Q: What does GAM give for In4N2PSb in P3m1, #156 (-1% biaxial strain in the (0001) plane)?
A: The calculated energy gap is 0.00 eV.

Q: What does PET-OMat-S (machine-learned potential) give for Mg4PtPdGe2 in P-6m2?
A: The second-order elastic constant C44 is 39.51 GPa, the isotropic Poisson ratio (VRH) is 0.274, the polycrystalline longitudinal elastic wave velocity vl is 4.744 km/s, the S-wave velocity of the polycrystalline material is 2.647 km/s and the elastic Debye temperature θD is 334.0 K.

Task: estimate the r²SCAN+D3(BJ) result for Y2OS2 in Cmc21, #36 (remark: without LO-TO splitting).
Answer: highest Γ-point phonon frequency 453 cm⁻¹

Q: What does PBEsol give for AcLiSbH in P3m1, #156?
A: The V/N is 20.3 A^3/atom.

Q: What does PET-MAD-S 1.6 (machine-learned potential) give for CaLaIn4 in Imm2?
A: The E_f is -0.64 eV per atom.

Q: What does PET-OMat-S (machine-learned potential) give for MoPbSe4 in I41/a, #88?
A: The E_f is -0.27 eV per atom.

Q: What does HSE06 give for RhTi2 in I4/mmm, #139 (+0.5% biaxial strain in the (100) plane)?
A: The DOS within ~0.2 eV of EF is 0.331 states/eV per atom, the mean magnitude of the group velocity on the Fermi surface is 5.415 10⁵ m/s, the strain energy Es is 0.823 meV atom⁻¹ and the mean biaxial stress (tension positive) is 1.769 GPa.

Task: estimate the PBEsol result for SnPbSi2O8 in Cmm2 (remark: without LO-TO splitting).
Answer: highest Γ-point phonon frequency 814 cm⁻¹

Task: estimate the PBEsol result for Cu2In2AuSb in R-3m, #166.
Answer: density 9.550 g/cm^3, nearest-neighbor distance averaged over all atoms 2.706 Å, lattice parameter a 4.250 Å, c-axis lattice parameter 22.53 Å and average Cu-site bond length (first coordination sphere) 2.665 Å

Q: What does PBEsol give for orthorhombic BeSiN2 in Pna21 (+0.8% biaxial strain in the (001) plane)?
A: The strain energy Es is 1.896 meV atom⁻¹ and the mean biaxial stress (tension positive) is 4.483 GPa.

Q: What does LDA (VWN) give for Cu6MoTi2 in P6/mmm, #191?
A: The DOS within ~0.2 eV of EF is 0.426 states/eV per atom.

Q: What does PBEsol give for SnIrMn2 in F-43m, #216 (remark: not the ground state)?
A: The V/N is 14.7 A^3/atom.

Task: estimate the HSE06 result for Pd3Ru in Pm-3m, #221.
Answer: V/N 14.4 A^3/atom

Q: What does PBEsol give for Zn4Mg2Se5Te in P3m1, #156?
A: The orientationally averaged effective hole mass (harmonic average) is 0.294 m_e, the shear modulus (VRH average) is 20.35 GPa, the modulus of elasticity (Hill average) is 54.34 GPa, the second-order elastic constant C11 is 85.07 GPa and the second-order elastic constant C12 is 42.30 GPa.

Task: estimate the r2SCAN result for FeTi3Co4 in Im-3m, #229.
Answer: E_f -0.34 eV per atom

Q: What does HSE06 give for AgCu2 in P-3m1, #164?
A: The calculated energy gap is 0.00 eV.